Computed values

Compound & Space group & System & Functional & Remark & Result & experimental value \\
\hline
monoclinic ordered BiSbSe1.5Te1.5 & Cm, no. 8 & - & PBE+D3(BJ) & - & V/N 30 Å³/atom & - \\
cubic OsZr(110) surface & Pm-3m, no. 221 & 11.6 Å thick film & PBE & - & N(E) within ~0.2 eV of EF 0.692 states/eV per atom & - \\
triclinic SnZrGe2O8 & P-1, no. 2 & - & PBEsol & - & me* 0.31 m₀ & - \\
ZrHf2S6 & - & two-dimensional crystal & PBE & - & unit-cell edge length a 6.333 Å; mean distance to the closest neighbouring atom 2.554 Å; thickness t measured between outermost atomic centres 2.893 Å; mean interatomic distance between hafnium and its 6 nearest neighbouring atoms 2.552 Å & - \\
AlB2 & P6/mmm & Cd substituting for Al, 1 in 8 & SevenNet-0 (machine-learned potential) & - & substitutional energy 2.5 eV & - \\
CoCu2 & I4/mmm & - & MACE-MPA-0 (machine-learned potential) & - & minimum optical phonon frequency ω_min at the Γ point (imaginary modes negative) 137.3 cm⁻¹ & - \\
orthorhombic WNb(010) surface & Cmmm, no. 65 & 13.5 Å thick film & PBE & doubtful: it includes the strain energy of another functional's geometry & surface energy per unit area 2.6 J m⁻² & - \\
trigonal ordered W0.5Mo0.5Se1.5Te0.5 & P3m1, no. 156 & neutral Te antisite on the W site, 24 atoms per supercell, pure elements as reference & PBE+D3(BJ) & - & formation energy E_f 4.7 eV & - \\
orthorhombic CuAl2(001) surface & Immm, no. 71 & 12.4 Å thick film & r2SCAN+D3(BJ) & doubtful: it includes the strain energy of another functional's geometry & surface energy per unit area 1.3 J m⁻² & - \\
monoclinic CuCo2(100) surface & C2/m, no. 12 & 9.0 Å thick film & RPBE & - & total magnetic moment per atom 1.1 μB/atom & - \\
tetragonal BiSrBaCl(110) surface & P4/mmm, no. 123 & 6.6 Å thick film & HSE06 & - & electron affinity χ 2.4 eV & - \\
cubic elemental iron (Fe) & Fm-3m, no. 225 & (110)-oriented surface, 10.8 Å thick film & revPBE & doubtful: it includes the strain energy of another functional's geometry & surface energy per unit area 3.0 J m⁻² & Fe (phase not stated): mean surface energy 1.95 J/m² (crystal-vapour) \\
rhombohedral BiSb3Se2Te4 & R3m, no. 160 & substitutional Sn impurity at the Sb site (site 1 of 3), dopant: Sn, 11.1% & PBE+D3(BJ) & - & unit-cell edge length a 4.214 Å; length of lattice vector c 58.71 Å; doped-site bond distance d_avg, averaged over the 6 nearest neighbours 3.074 Å; relative change in mean atomic volume -0.121 % & - \\
orthorhombic Si2GeO6 & C222, no. 21 & - & MACE-MPA-0+D3(BJ) (machine-learned potential) & - & V/N 15 Å³/atom & - \\
trigonal ordered MoS1.5Se0.5 & P-3m1, no. 164 & neutral missing Se atom, 36 atoms per supercell, pure elements as reference & PET-OMat-S (machine-learned potential) & doubtful: it includes the strain energy of another functional's geometry & formation energy E_f 2.3 eV & - \\
tetragonal Pb2Mg2Ba(100) surface & P4/nmm, no. 129 & 4.9 Å thick film & PBE & - & N(E) within ~0.2 eV of EF 0.456 states/eV per atom & - \\